{"compound": "tetragonal Sc₃AgIn₂", "space_group": "P4/mmm, tetragonal", "method": "DFT (PBEsol)", "ΔHf [eV atom⁻¹]": -0.4}
{"compound": "tetragonal Ti₄In₂C", "space_group": "I4₁/amd, tetragonal", "method": "DFT (PBEsol)", "ΔHf [eV atom⁻¹]": -0.5}
{"compound": "tetragonal CdZn₄O₅", "space_group": "I-4, tetragonal", "method": "WC", "remark": "doubtful: it includes the strain energy of another functional's geometry", "ΔHf [eV atom⁻¹]": -1.4}
{"compound": "tetragonal ZrTiGe₂O₈", "space_group": "I-4, tetragonal", "method": "DFT (PBEsol)", "ΔHf [eV atom⁻¹]": -2.5}
{"compound": "tetragonal LaVNiP₂", "space_group": "I-4m2, tetragonal", "method": "optPBE-vdW", "remark": "doubtful: it includes the strain energy of another functional's geometry", "ΔHf [eV atom⁻¹]": -1.0}
{"compound": "AlPS4", "space_group": "C2/m", "method": "r2SCAN+D3(BJ)", "ΔHf [eV atom⁻¹]": -0.8}
{"compound": "rhombohedral Sc₃Rh₄Zn", "space_group": "R-3m, rhombohedral", "method": "AM05", "remark": "doubtful: it includes the strain energy of another functional's geometry", "ΔHf [eV atom⁻¹]": -0.9}
{"compound": "monoclinic Au₅Sn₂Sb₂", "space_group": "C2/m, monoclinic", "method": "DFT (PBEsol)", "ΔHf [eV atom⁻¹]": 0.0}
{"compound": "orthorhombic TaV₂Ni", "space_group": "Ama2, orthorhombic", "method": "BLYP", "remark": "doubtful: it includes the strain energy of another functional's geometry", "ΔHf [eV atom⁻¹]": -0.1}
{"compound": "orthorhombic RhPt₅", "space_group": "Cmmm, orthorhombic", "method": "HSE06 hybrid DFT", "remark": "doubtful: it includes the strain energy of another functional's geometry", "ΔHf [eV atom⁻¹]": 0.0}
{"compound": "cubic NiPt₃Cu₁₂", "space_group": "Im-3m, cubic", "method": "DFT (PBEsol)", "ΔHf [eV atom⁻¹]": -0.1}
{"compound": "Ti6CuAl2", "space_group": "P-62m", "method": "r2SCAN+SOC", "ΔHf [eV atom⁻¹]": -0.2}
{"compound": "tetragonal In₂CdGeSe₄", "space_group": "I-42m, tetragonal", "method": "r2SCAN meta-GGA", "ΔHf [eV atom⁻¹]": -0.4}
{"compound": "tetragonal Zr₃RuFe₂", "space_group": "P4/mmm, tetragonal", "method": "DFT (PBEsol)", "ΔHf [eV atom⁻¹]": -0.4}
{"compound": "tetragonal BaMgBiH", "space_group": "P4/nmm, tetragonal", "method": "PET-OMAD-S (machine-learned potential)", "ΔHf [eV atom⁻¹]": -0.7}
{"compound": "tetragonal HfIr₅Al₄", "space_group": "P4/mmm, tetragonal", "method": "r2SCAN meta-GGA", "ΔHf [eV atom⁻¹]": -1.1}
{"compound": "tetragonal Al₄PAs₂Sb", "space_group": "I-42m, tetragonal", "method": "HSE06 hybrid DFT", "ΔHf [eV atom⁻¹]": -0.5}
{"compound": "monoclinic Mn₂HfZr₂S₈", "space_group": "C2/m, monoclinic", "method": "GAM", "ΔHf [eV atom⁻¹]": -1.0}
{"compound": "orthorhombic Nb₂CN", "space_group": "Cmc2₁, orthorhombic", "method": "SevenNet-0 (machine-learned potential)", "ΔHf [eV atom⁻¹]": -0.6}
{"compound": "monoclinic Ti₃TaS₂Te₅Se", "space_group": "Pm, monoclinic", "method": "DFT-LDA", "remark": "doubtful: it includes the strain energy of another functional's geometry", "ΔHf [eV atom⁻¹]": -0.8}
{"compound": "hexagonal Sc₄SnC₂Se", "space_group": "P-6m2, hexagonal", "method": "r2SCAN meta-GGA", "ΔHf [eV atom⁻¹]": -1.1}
{"compound": "hexagonal La₃Co₃Bi", "space_group": "P6₃/m, hexagonal", "method": "SevenNet-l3i5 (machine-learned potential)", "ΔHf [eV atom⁻¹]": -0.4}
{"compound": "orthorhombic YAsSe", "space_group": "Pnma, orthorhombic", "method": "HSE06 hybrid DFT", "remark": "doubtful: it includes the strain energy of another functional's geometry", "ΔHf [eV atom⁻¹]": -1.7}
{"compound": "monoclinic KTcO₃", "space_group": "P2₁/m, monoclinic", "method": "DFT (PBEsol)", "ΔHf [eV atom⁻¹]": -1.6}
{"compound": "trigonal Au₅Ag₆In₃", "space_group": "P3m1, trigonal", "method": "PET-OMat-S (machine-learned potential)", "ΔHf [eV atom⁻¹]": 0.0}
{"compound": "HfZr2NbN4", "space_group": "R-3m", "method": "HSE06 hybrid DFT", "remark": "doubtful: it includes the strain energy of another functional's geometry", "ΔHf [eV atom⁻¹]": -1.6}
{"compound": "trigonal TiSnPtSe₆", "space_group": "P312, trigonal", "method": "vdW-DF2", "ΔHf [eV atom⁻¹]": -0.5}
{"compound": "tetragonal Au₄Cu", "space_group": "I4/m, tetragonal", "method": "HSE06 hybrid DFT", "remark": "doubtful: it includes the strain energy of another functional's geometry", "ΔHf [eV atom⁻¹]": 0.0}
{"compound": "monoclinic Y₂Ge₂O₇", "space_group": "C2/m, monoclinic", "method": "MACE-MPA-0 (machine-learned potential)", "ΔHf [eV atom⁻¹]": -2.8}
{"compound": "triclinic Ag₄In₄TeSe₇", "space_group": "P1, triclinic", "method": "DFT-LDA", "remark": "doubtful: it includes the strain energy of another functional's geometry", "ΔHf [eV atom⁻¹]": -0.2}
{"compound": "orthorhombic K₂PtIBr₃", "space_group": "Amm2, orthorhombic", "method": "DFT (PBEsol)", "ΔHf [eV atom⁻¹]": -1.2}
{"compound": "tetragonal PdNi₂Al₃", "space_group": "P4/mmm, tetragonal", "method": "MS0", "remark": "doubtful: it includes the strain energy of another functional's geometry", "ΔHf [eV atom⁻¹]": -0.8}